CH2C(O)CHCHCHC + O → CH2C(O)CCHCHC + OH reaction with all species adsorbed on Rh(211) by RPBE//rev-vdW-DF2 (remark: not checked against measurements) => reaction energy for separately adsorbed reactants and products -0.17 eV
reaction of adsorbed HI with adsorbed O to give adsorbed OH and adsorbed I on Ru(0001) pre-covered with 11.8 O atoms per nm², 1.02 nm² cell by r2SCAN+rVV10//rev-vdW-DF2 (remark: not checked against measurements) => reaction energy for separately adsorbed reactants and products -1.33 eV
solid Mo(C15H22)(CO)3 (C15H22 has SMILES Cc1ccc2c(c1)C(C)(C)CCCC2C), molecular crystal, space group P212121, 4 formula units per primitive cell, hypothetical packing copied from the Cr analogue by rev-vdW-DF2 => ρ 1.524 g/cm3, smallest lattice constant 9.138 Å, second-largest lattice constant 10.371 Å, length of the longest crystallographic axis 17.582 Å
one Al atom on free-standing single-layer h-BN with a tetravacancy (one N and its three neighbours) having 6 H-terminated rim atoms, one H each, where it lands by r2SCAN+rVV10 => net atomic charge of Al from Bader analysis 0.09 e, Hirshfeld moment on Al 0.73 μB, net magnetic moment (spin) 1 μB, minimum Al–N separation 2.75 Å, minimum Al–B separation 2.82 Å
diamond cubic Si (space group Fd-3m), Ge on Si's site next to interstitial N, charge 0, spin 1/2, about Cs symmetry, nucleus: Ge with 4 Si at 2.41 to 2.49 Å, part of the defect, 3.98 Å from the atom with the most spin by hybrid DFT (HSE06) => net spin within the atom's Voronoi cell 0.002 electrons, integrated p spin density inside the atomic PAW sphere -0.001 electrons, d-projected spin magnetization within the atom's PAW sphere 0.001 electrons
gaseous Al(OSiMe3), name: (trimethylsiloxo)aluminium by ωB97M-V//ωB97X-D3(BJ) (remark: not checked against measurements) => adiabatic ionization potential 8.64 eV
amorphous multicomponent oxide with In, Ga and Zn cations in a mole ratio of 1:3:2, O atom (neighbours Ga at 1.92 Å (which has 4 O), In at 2.17 Å (5 O), In at 2.22 Å (6 O), In at 2.47 Å (6 O)), defect-free, quenched sample 1, 1 eV broadening, energy scale calibrated to ZnO's measured peak by r2SCAN with half a core hole (remark: not checked against measurements; a learned potential made the glass) => maximum cross-section σ_max of the 1st of 4 O K-edge absorption peaks 1.13 Mb, O K-edge absorption cross section at the 2nd of 4 peaks 0.92 Mb, O K-edge NEXAFS cross section at the 3rd of 4 maxima 0.79 Mb, cross section at the 4th of 4 maxima in the O K-edge XANES 0.63 Mb
monoclinic ZnGaInO4 (space group P2/m), gallium-site vacancy, Ga and Zn ordered in rows, charge 0, spin 1/2, about C1 symmetry, nucleus: O with 1 Zn at 1.99 Å and 3 In at 2.15 to 2.18 Å, 2.8 Å from the atom with the most spin by r2SCAN on HSE06 geometries (remark: the state is in doubt) => ¹⁷O quadrupole coupling constant -0.99 MHz, net spin within the atom's Voronoi cell 0.023 electrons